DFT results

- (101) surface of α-cristobalite SiO₂ with 4.9 Q³ silanols per nm², reaction O-H* + AlBr3 → O-AlBr2* + HBr (first ligand exchange), computational cell spanning 1.63 nm^2: HSE06-D3(BJ)//r2SCAN+rVV10 (remark: not checked against measurements) adsorption energy before reaction (negative if bound) -1.79 eV, reaction energy (from the separated reactants to the separated products) -1.29 eV, reaction energy (from the separated reactants to the adsorbed products, before desorption) -1.67 eV, desorption energy of the gaseous product 0.38 eV
- Ge(111), with one H on each top Ge atom, etch step (*Ge)Ge(OH)3 + HF(g) → *GeH + GeF(OH)3(g) (HF breaking the last Ge-Ge back bond; once the site has reacted with 2 H2O), 1.25 nm² cell: rev-vdW-DF2//r2SCAN+rVV10 (remark: not checked against measurements) adsorption energy before reaction (negative if bound) -0.52 eV
- clean 2×1-reconstructed Si(001), reaction GeH3SiH3(g) → GeH2SiH3* + H* (dissociative adsorption) at facing atoms of two dimer rows (bare Si and bare Si), computational cell spanning 2.36 nm^2: RPBE//r2SCAN+rVV10 (remark: not checked against measurements) adsorption energy before reaction (negative if bound) 0.06 eV
- β-phase Si₃N₄ (0001) surface functionalized with chlorine at 6.0 atoms/nm² and NH at 6.0 groups/nm², etch step (*N)SiCl3 + HF(g) → *NH + SiCl3F(g) (HF breaking the last Si-N back bond; once the site has reacted with 2 HCl), lateral cell size: 1.50 nm²: rev-vdW-DF2//r2SCAN+rVV10 (remark: not checked against measurements; includes the strain of a crowded layer) adsorption energy before reaction (negative if bound) -0.24 eV, reaction energy (from the separated reactants to the separated products) -1.43 eV, reaction energy (from the separated reactants to the adsorbed products, before desorption) -1.91 eV, desorption energy of the gaseous product 0.48 eV
- clean InN(0001)-(2×2) with In adatoms, reaction GeH4(g) → GeH3* + H* (dissociative adsorption; GeH3 goes to the In rest atom and H to the In adatom) at an adatom and the nearest rest atom (bare In and bare In), 1.30 nm² simulation cell: HSE06-D3(BJ)//r2SCAN+rVV10 (remark: not checked against measurements; its electronic state is in doubt; the path was followed in a higher electronic state; the surface has already gained unpaired spins) adsorption energy before reaction (negative if bound) -0.56 eV
- TiN(111) surface with every next-layer N site occupied by NH, reaction N-H* + SiH(NMe2)3 → N-SiH(NMe2)2* + HNMe2 (first ligand exchange), 0.93 nm² simulation cell: RPBE//r2SCAN+rVV10 (remark: not checked against measurements) adsorption energy before reaction (negative if bound) 0.40 eV, reaction energy (from the separated reactants to the separated products) 0.61 eV, reaction energy (from the separated reactants to the adsorbed products, before desorption) 0.88 eV, desorption energy of the gaseous product -0.27 eV
- AlN(101̄0) passivated with one NH₂ group per top-layer Al and one H atom per top-layer N, reaction N-H* + AlH3(NMe3) → N-AlH2(NMe3)* + H2 (first ligand exchange), computational cell spanning 0.93 nm^2: r2SCAN+rVV10 (remark: not checked against measurements) adsorption energy before reaction (negative if bound) -0.99 eV, reaction energy (from the separated reactants to the separated products, at the best site found) -1.76 eV
- fluorinated (1̄11) facet of m-ZrO₂ carrying 18.0 F per square nanometre, ligand transfer F* + Al(C2H5)3 → C2H5* + AlF(C2H5)2, which hands C2H5 to a top Zr atom (originally bonded to 5 F and 3 O), in-plane supercell area: 1.33 nm2: RPBE//r2SCAN+rVV10 (remark: not checked against measurements; the starting site has a lower form; the surface is metastable, as it has a lower form) adsorption energy before reaction (negative if bound) 0.31 eV, reaction energy (from the separated reactants to the separated products) 0.38 eV, reaction energy (from the separated reactants to the adsorbed products, before desorption) -0.05 eV, desorption energy of the gaseous product 0.43 eV
- β-ZrF₄(1̄11) surface, ligand transfer F* + CCl4 → Cl* + CFCl3, which hands Cl to a top Zr atom (originally bonded to 6 F), in-plane supercell area: 1.80 nm2: RPBE//r2SCAN+rVV10 (remark: not checked against measurements) adsorption energy before reaction (negative if bound) 0.46 eV, reaction energy (from the separated reactants to the separated products) 0.13 eV, reaction energy (from the separated reactants to the adsorbed products, before desorption) 0.44 eV, desorption energy of the gaseous product -0.31 eV
- hexagonal wurtzite ZnO(0001) surface hydroxylated with 5.6 bridge-bonded OH per nm², reaction O-H* + InCp → O-In* + CpH (first ligand exchange), 1.08 nm² simulation cell: rev-vdW-DF2//r2SCAN+rVV10 (remark: not checked against measurements; a bond of the adsorbed molecule has already changed; the polar slab has an unscreened field) adsorption energy before reaction (negative if bound) -1.13 eV
- otherwise adsorbate-free β2(2×4) InAs(001), reaction H2(g) + CH3* → H* + CH4(g) (exchange with a surface group; the molecule's H atom bonds to the surface group's C atom, and the rest of the molecule stays on the surface) at a surface In atom at the trench's edge, H* on an As next to the site, 2.96 nm² cell: RPBE//r2SCAN+rVV10 (remark: not checked against measurements) adsorption energy before reaction (negative if bound) 0.06 eV, reaction energy (from the separated reactants to the separated products) -0.07 eV, reaction energy (from the separated reactants to the separated products, at the best site found) -0.48 eV, reaction energy (from the separated reactants to the adsorbed products, before desorption) 0.05 eV, desorption energy of the gaseous product -0.12 eV
- Si0.5Ge0.5(100)-(2×1), with one H on each dimer atom, etch step (*Ge)2(*SiH)Ge• + SF4(g) → (*Ge)2(*SiH)GeF + SF3(g) (the dangling bond taking F from SF4), 1.22 nm² cell: HSE06-D3(BJ)//r2SCAN+rVV10 (remark: not checked against measurements; one random arrangement of the alloy) adsorption energy before reaction (negative if bound) -0.37 eV
- monoclinic HfO₂(1̄11) bearing 2.3 terminal OH, 2.3 bridging OH and 2.3 H₂O per nm² (hydroxylated), reaction O-H* + Hf(NMe2)4 → O-Hf(NMe2)3* + HNMe2 (first ligand exchange), computational cell spanning 1.31 nm^2: rev-vdW-DF2//r2SCAN+rVV10 (remark: not checked against measurements; includes a rearrangement of the surface) adsorption energy before reaction (negative if bound) -1.19 eV
- amorphous Al2O3 with 7.2 OH per nm², reaction O-H* + AlMe3 → O-AlMe2* + CH4 (first ligand exchange), 1.11 nm² cell: ωB97M-V//r2SCAN+rVV10 (remark: not checked against measurements; one patch of a glass that a learned potential made) adsorption energy before reaction (negative if bound) -1.82 eV, reaction energy (from the separated reactants to the separated products) -3.35 eV, reaction energy (from the separated reactants to the adsorbed products, before desorption) -3.57 eV, desorption energy of the gaseous product 0.22 eV
- GaN(0001̄):H, reaction Zn(C2H5)2(g) + H* → ZnC2H5* + C2H6(g) (exchange with a surface group; the molecule's C atom bonds to the surface group's H atom, and the rest of the molecule stays on the surface) at a surface N atom, H-covered to 0.75 monolayer, 1.05 nm² periodic surface cell: RPBE//r2SCAN+rVV10 (remark: not checked against measurements) adsorption energy before reaction (negative if bound) 0.06 eV, reaction energy (from the separated reactants to the separated products) -0.26 eV, reaction energy (from the separated reactants to the adsorbed products, before desorption) -0.06 eV, desorption energy of the gaseous product -0.20 eV
- clean (110) surface of GaP, reaction NH3(g) → NH2* + H* (dissociative adsorption; NH2 goes to the Ga atom and H to the P atom) at two bonded surface atoms (bare Ga and bare P), computational cell spanning 1.25 nm^2: HSE06-D3(BJ)//r2SCAN+rVV10 (remark: not checked against measurements) adsorption energy before reaction (negative if bound) -1.47 eV, reaction energy (from the separated reactants to the product) -0.51 eV
- otherwise H-covered cubic SiC(001)-2×1 (3C polytype), reaction BH3(g) → BH2* + H* (dissociative adsorption) at the two atoms of one dimer (bare Si and bare Si), 1.52 nm² simulation cell: r2SCAN+rVV10 (remark: not checked against measurements) adsorption energy before reaction (negative if bound) -1.82 eV, reaction energy (from the separated reactants to the product) -3.58 eV
- 1L MoS₂ with a top-layer S vacancy concentration of 1/16, etch step CH3Cl(g) → CH3 (near the surface, with no covalent bond to it) + Cl (on 3 Mo) (CH3Cl breaking its C-Cl bond), lateral cell size: 1.40 nm²: RPBE//r2SCAN+rVV10 (remark: not checked against measurements) adsorption energy before reaction (negative if bound) 0.14 eV, reaction energy (from the separated reactants to the product) 1.43 eV, energy of the same dissociation (from the separated reactants to its lowest product found, which may be bonded otherwise than in the equation) 1.10 eV
- a-Si₂N₂O (1.7 NH₂ nm⁻², 3.4 OH nm⁻², 3.4 NH nm⁻²), etch step (*O)Si(OH)3 + H2O(g) → *OH + Si(OH)4(g) (H2O breaking the last Si-O back bond; once the site has reacted with 2 H2O), at the silicon atom originally bound to oxygen at 1.62, 1.63, 1.63 and 1.68 Å, with the 1.68 Å bond being cleaved, 1.18 nm² slab model: r2SCAN+rVV10 (remark: not checked against measurements; one patch of a glass that a learned potential made; one site of one small amorphous model; the surface is metastable, as it has a lower form) adsorption energy before reaction (negative if bound) -0.66 eV
- clean GaAs(001)-β2(2×4), reaction Zn(C2H5)2(g) → ZnC2H5* + C2H5* (dissociative adsorption) at the two atoms of one dimer (bare As and bare As), top-layer dimer, 2.55 nm² cell: HSE06-D3(BJ)//r2SCAN+rVV10 (remark: not checked against measurements) adsorption energy before reaction (negative if bound) -0.83 eV, reaction energy (from the separated reactants to the product) -1.57 eV